Computed values

ZnO (wurtzite), Na content 16.7% and Al content 16.7% of cation sites, stress-free, one quasi-random Zn32Na8Al8O48 cell
functional: DFT (r2SCAN)
remark: not checked against measurements
electromechanical coupling coefficient k_t²: 8.5 %

α-cristobalite SiO2(101) slab terminated by 4.9 single Si–OH groups per nm² of surface, etch step (*O)3SiF + CF2(g) → (*O)2SiF-CF2-*O (CF2 inserting into the Si-O back bond), 1.63 nm² cell
functional: r2SCAN+rVV10
μ⊥(products adsorbed) − μ⊥(initial surface) per cell, positive toward the vacuum: -0.18 e Å